First-principles data

LaCu4Al8 in Immm, no. 71 | LDA | density of states within about 0.4 eV of the Fermi energy: 0.288 states/eV per atom
Hf2CrN3 in Immm, no. 71, neutral B at an interstitial site, supercell size: 30 atoms | r2SCAN | density of states within about 0.4 eV of the Fermi energy: 0.334 states/eV per atom | spin polarization near E_F: 3.58 % | total spin magnetic moment of the cell: 10.22 μB | maximum atom-resolved spin moment: 2.905 μB
RhAuCu14 in Amm2, no. 38, neutral Au-on-Cu antisite defect (site 1 of 7), supercell size: 48 atoms | PBEsol | density of states within about 0.4 eV of the Fermi energy: 0.390 states/eV per atom
pyrite-type ruthenia, Ga-for-Ru substitution, on 1 of 8 sublattice sites | r2SCAN+D3(BJ)-ATM | density of states within about 0.4 eV of the Fermi energy: 0.522 states/eV per atom
Sc2CoP in Amm2 | PBEsol | density of states within about 0.4 eV of the Fermi energy: 0.709 states/eV per atom | Voigt–Reuss–Hill shear modulus: 62.67 GPa | aggregate Young's modulus Y (VRH): 159.6 GPa | Poisson's ratio from the Hill-averaged bulk and shear moduli: 0.273 | speed of sound (longitudinal, polycrystalline): 6.558 km s⁻¹ | v_t (polycrystal): 3.663 km s⁻¹
TbAgCu4 in F-43m, no. 216, Li-for-Ag substitution, on 1 of 4 sublattice sites | PBEsol | density of states within about 0.4 eV of the Fermi energy: 1.471 states/eV per atom | spin polarization near E_F: -68.06 % | total spin magnetic moment of the cell: 23.82 μB | maximum atom-resolved spin moment: 5.920 μB
MgZrRh in P4/nmm, no. 129 | HSE06 | density of states within about 0.4 eV of the Fermi energy: 0.435 states/eV per atom
CaMoO3 in Pnma, no. 62, Sb-for-Ca substitution, 12.5% Sb-doped | OFR2 | density of states within about 0.4 eV of the Fermi energy: 0.520 states/eV per atom
Y4SbAsSe2 in P2/m, no. 10, Ge-for-As substitution, on 1 of 4 sublattice sites | BEEF-vdW | density of states within about 0.4 eV of the Fermi energy: 0.352 states/eV per atom
V8Zn in I4/mmm, no. 139, neutral vacancy on the vanadium sublattice (next to 13 V and 1 Zn), supercell size: 27 atoms | LDA | density of states within about 0.4 eV of the Fermi energy: 1.287 states/eV per atom
Hf4Se5Te3 in P3m1, no. 156, S-for-Se substitution (site 3 of 5), on 1 of 15 sublattice sites | r2SCAN+D3(BJ) (remark: doubtful: the average over energy may be far from the value at the Fermi level itself, and can even change the other way) | density of states within about 0.4 eV of the Fermi energy: 0.166 states/eV per atom
TaMoS3Se in Cm, no. 8, I-for-S substitution (site 1 of 3), on 1 of 18 sublattice sites | rVV10 | density of states within about 0.4 eV of the Fermi energy: 0.475 states/eV per atom